First-principles data

## monoclinic polymorph of HfO2 (space group P21/c), clamped to the polar phase's (101) plane at -1% biaxial strain, in its own lowest orientation
HSE06 on r²SCAN+rVV10 geometries results
remark: not checked against measurements; the monoclinic phase is strongly distorted
calculated band gap: 6.37 eV

## KTaO3 crystallized in a perovskite lattice, (001) film at +3% biaxial strain, space group Amm2
HSE06 on r²SCAN+rVV10 geometries results
remark: not checked against measurements
calculated band gap: 4.00 eV

## rock salt AlN with Ga on 8.33% of the cation sites, stress-free, one quasi-random Al44Ga4N48 cell
DFT-LDA results
remark: the same calculation in HSE06 missed its lab check
calculated band gap (counting any defect levels): 3.85 eV

## polar o-Hf0.5Zr0.5O2 with 6.25% of the cations replaced by La and 1.56% of the O sites left vacant as compensation, (001) film at 0% biaxial strain, one quasi-random Hf15Zr15La2O63 cell
HSE06 on r²SCAN+rVV10 geometries results
remark: not checked against measurements
calculated band gap (counting any defect levels): 5.01 eV

## antipolar orthorhombic (Pbca) ZrO2 with Y on 6.25% of cation sites, compensating vacancies on 1.56% and uncompensated vacancies on 3.12% of O sites, stress-free, one quasi-random Zr30Y2O61 cell
HSE06 on r²SCAN+rVV10 geometries results
remark: not checked against measurements
calculated band gap (counting any defect levels): 1.85 eV

## monoclinic P21/c HfO2 with 3.12% cation-site Ca doping and 1.56% of O sites vacant for charge compensation, clamped to the polar phase's (111) plane at +3% biaxial strain, in its own lowest orientation, one quasi-random Hf31CaO63 cell
HSE06 on r²SCAN+rVV10 geometries results
remark: not checked against measurements
calculated band gap (counting any defect levels): 5.28 eV

## anti-aligned HfSe2-on-ZrSe2 bilayer in the AbC BaC registry, sites lettered from the bottom, anions in capitals, strained to a common lattice
r²SCAN+rVV10 results
remark: not checked against measurements
calculated band gap: 0.72 eV

## (21-30) 180° domain wall in wurtzite ZnS, an IDB* with a kink every 2½ cells, whose step moves those kinks
r²SCAN+rVV10 results
remark: not checked against measurements; small changes of the gap are unreliable
calculated band gap (of a single domain, on the supercell's k-mesh): 2.78 eV
calculated band gap (with the walls, on the supercell's k-mesh): 2.81 eV
ΔE_VBM relative to a single domain: 0.00 eV
CBM shift with respect to the single domain: 0.03 eV